Simulation summary

Crystal & Space group & Functional & Result & measured \\
\hline
LaOS & Cmce & DFT-r2SCAN & calculated density 5.29 g cm⁻³; energy relative to competing phases -2 meV per atom; E$_{coh}$ per atom 6.14 eV/atom & - \\
AgCd$_3$ & P$\bar{6}$m2 & DFT-r2SCAN & calculated density 9.21 g cm⁻³; energy relative to competing phases 20 meV per atom; E$_{coh}$ per atom 1.55 eV/atom; DOS at E$_F$ 0.27 per eV per atom & - \\
Er$_2$HfS$_5$ & C2/m & r2SCAN+rVV10 & calculated density 5.82 g cm⁻³; energy relative to competing phases 52 meV per atom & - \\
Sc2GeO5 & C2/c & DFT-r2SCAN & calculated density 3.97 g cm⁻³; energy relative to competing phases -7 meV per atom; E$_{coh}$ per atom 6.39 eV/atom & - \\
AlSi$_2$P & R3m & r2SCAN+rVV10 & calculated density 2.33 g cm⁻³; energy relative to competing phases 50 meV per atom; E$_{coh}$ per atom 4.55 eV/atom & - \\
Ti$_6$Sn$_7$O$_{26}$ & P$\bar{4}$2$_1$m & DFT-r2SCAN & calculated density 5.77 g cm⁻³; energy relative to competing phases 18 meV per atom; E$_{coh}$ per atom 5.72 eV/atom & - \\
MgMoF6 & R-3 & r2SCAN+U+rVV10 & calculated density 3.87 g cm⁻³; energy relative to competing phases -33 meV per atom & - \\
SrMn2O3 & P-3m1 & r2SCAN+U & calculated density 5.32 g cm⁻³ & - \\
Ba$_3$Si$_4$H$_2$ & C2/c & DFT-r2SCAN & calculated density 3.80 g cm⁻³; energy relative to competing phases 51 meV per atom; E$_{coh}$ per atom 3.74 eV/atom & - \\
YTa$_3$S$_6$ & P6$_3$22 & r2SCAN+rVV10 & calculated density 6.92 g cm⁻³; energy relative to competing phases -60 meV per atom; E$_{coh}$ per atom 6.38 eV/atom & - \\
Mg$_3$GaN & Pm$\bar{3}$m & DFT-r2SCAN & calculated density 3.37 g cm⁻³; energy relative to competing phases 91 meV per atom; E$_{coh}$ per atom 3.00 eV/atom; DOS at E$_F$ 0.27 per eV per atom & - \\
ordered YSe$_{0.75}$S$_{0.25}$ & P4/mmm & r2SCAN+rVV10 & calculated density 5.63 g cm⁻³; energy relative to competing phases 20 meV per atom; E$_{coh}$ per atom 5.66 eV/atom; DOS at E$_F$ 0.47 per eV per atom & - \\
Ca2MgN2 & P21/c & DFT-r2SCAN & calculated density 2.81 g cm⁻³; energy relative to competing phases 61 meV per atom; E$_{coh}$ per atom 4.00 eV/atom & - \\
CoTe & F-43m & r2SCAN+rVV10 & calculated density 6.02 g cm⁻³; E$_{coh}$ per atom 3.70 eV/atom & CoTe (B8, P63/mmc): density 8.77 g/cm³ \\
AcCdGa$_3$ & I$\bar{4}$m2 & DFT-r2SCAN & calculated density 8.06 g cm⁻³; energy relative to competing phases 23 meV per atom; E$_{coh}$ per atom 3.13 eV/atom; DOS at E$_F$ 0.19 per eV per atom & - \\
CsRb2VTe4 & Cmc21 & r2SCAN+rVV10 & calculated density 4.22 g cm⁻³; energy relative to competing phases 50 meV per atom; E$_{coh}$ per atom 3.08 eV/atom & - \\
Be$_2$GeO$_4$ & I$\bar{4}$2d & DFT-r2SCAN & calculated density 4.24 g cm⁻³; energy relative to competing phases 64 meV per atom; E$_{coh}$ per atom 5.69 eV/atom & Be2GeO4 (R-3): density 3.868 g/cm³ \\
CuAl$_4$O$_8$H$_3$ & P$\bar{6}$m2 & DFT-r2SCAN & calculated density 3.83 g cm⁻³; E$_{coh}$ per atom 5.42 eV/atom & - \\
Zr5BrCl3 & P3m1 & DFT-r2SCAN & calculated density 4.95 g cm⁻³; energy relative to competing phases 29 meV per atom; E$_{coh}$ per atom 4.98 eV/atom; DOS at E$_F$ 0.26 per eV per atom & - \\
Fe$_4$AlSi$_3$ & R$\bar{3}$m & DFT-r2SCAN & calculated density 6.69 g cm⁻³; energy relative to competing phases 0 meV per atom; E$_{coh}$ per atom 4.83 eV/atom; DOS at E$_F$ 0.26 per eV per atom & - \\
ZnMoN$_2$ & R3m & rev-vdW-DF2 & calculated density 7.47 g cm⁻³; energy relative to competing phases 8 meV per atom & - \\
NiTeO$_3$ & Pnma & r2SCAN+U & calculated density 6.63 g cm⁻³; energy relative to competing phases 44 meV per atom & - \\
ordered ZnSnSb$_{0.5}$As$_{1.5}$ & C2 & r2SCAN+rVV10 & calculated density 5.62 g cm⁻³; energy relative to competing phases 14 meV per atom; E$_{coh}$ per atom 2.98 eV/atom & - \\
Ag$_6$Ge$_4$Si$_4$BP$_{13}$ & I$\bar{4}$ & DFT-r2SCAN & calculated density 4.72 g cm⁻³; E$_{coh}$ per atom 3.73 eV/atom & - \\